Computed values

Task: estimate the LDA result for MgHgTe2 (space group P3m1) (remark: doubtful: it includes the strain energy of another functional's geometry).
Answer: formation energy -0.45 eV per atom

Q: What does PET-OMAD-S (machine-learned potential) give for YLuSbTe (space group C2/m)?
A: The formation energy is -1.16 eV per atom.